Calculated properties

Task: estimate the DFT-PBEsol result for a neutral Co vacancy (site 1 of 3) in VCo7 (space group P-6m2) (24-atom cell) (remark: doubtful).
Answer: electronic DOS in a window of about ±0.4 eV centered on the Fermi energy 1.154 states/eV per atom, spin polarisation in the vicinity of the Fermi level -34.21 %, total magnetization of the cell 21.94 μB and max. atomic spin moment m<sub>s</sub> 1.479 μB

Q: What does PET-OMat-S (machine-learned potential) give for Sc<sub>5</sub>Co<sub>4</sub>Ga (space group P4/mmm, no. 123)?
A: The ΔE<sub>f</sub> is -0.42 eV per atom.

Q: What does PET-OMat-S (machine-learned potential) give for the Ta<sub>5</sub>Co(010) surface (space group Cmmm, no. 65) (13.3 Å film)?
A: The surface energy per unit area is 2.51 J/m2.

Q: What does r2SCAN+D4 give for the (100) surface of K4AgCl5 (space group I4) (4.8 Å film) (remark: doubtful: it includes the strain energy of another functional's geometry)?
A: The surface energy per unit area is 0.24 J/m2.

Task: estimate the PBEsol+DMFT result for Ru at the Al position in 2H-cuprous aluminate (12.5% Ru).
Answer: highest long-lived on-site d-electron moment in the paramagnetic (PM) phase 0.914 μB and largest instantaneous d-shell magnetic moment 1.348 μB

Task: estimate the DFT-PBEsol result for In substituting for Pd in ScZr2PdCu2Al3 (space group Amm2) (1 in 4).
Answer: energy of substitution 2.33 eV

Q: What does DFT-r2SCAN give for a neutral O vacancy in SrGa2O4 (space group I-42d) (28-atom cell, from the pure elements)?
A: The ΔE<sub>f</sub> is 4.74 eV.

Q: What does r2SCAN+SOC give for the (100) surface of SmNi2Si2 (space group I4/mmm) (4.0 Å film)?
A: The electron work function is 3.87 eV.

Task: estimate the PET-OMat-S (machine-learned potential) result for the Fe<sub>2</sub>ZnAl(100) surface (space group I-4m2, no. 119) (5.4 Å film).
Answer: surface energy per unit area 1.83 J/m2

Q: What does DFT-r2SCAN give for Ti substituting for Mn (site 1 of 2) in Mn3FeS6 (space group R-3) (1 in 9)?
A: The lattice constant a is 6.064 Å, the c lattice constant is 16.75 Å, the ⟨d⟩ from the doped site to its 6 NNs is 2.433 Å and the volume change per atom is 0.327 %.

Q: What does DFT-PBEsol give for the TiFeP(10-10) surface (space group P-62m, no. 189) (5.1 Å film)?
A: The electronic DOS in a window of about ±0.2 eV centered on the Fermi energy is 1.070 states/eV per atom, the spin polarisation in the vicinity of the Fermi level is -27.78 % and the max. atomic spin moment m<sub>s</sub> is 1.976 μB.

Q: What does r2SCAN+rVV10 give for neutral antisite Ta on the Li sublattice in LiTaCoAl (space group F-43m, no. 216) (32-atom cell)?
A: The total magnetization of the cell is 2 μB and the max. atomic spin moment m<sub>s</sub> is 0.636 μB.